Ru2Al3 (I4/mmm), Os2Al3-type structure, in shear on (010) along [100], other stresses relaxed by DFT-r2SCAN -> distance between the Ru-Al neighbours that the load stretches most (at 0% shear strain) 2.512 Å, distance between the Ru-Al neighbours that the load stretches most (at 1.4% shear strain) 2.525 Å, distance between the Ru-Al neighbours that the load stretches most (at 3.5% shear strain) 2.546 Å, distance between the Ru-Al neighbours that the load stretches most (at 7% shear strain) 2.584 Å, distance between the Ru-Al neighbours that the load stretches most (at 10.5% shear strain) 2.624 Å, distance between the Ru-Al neighbours that the load stretches most (at 14% shear strain) 2.668 Å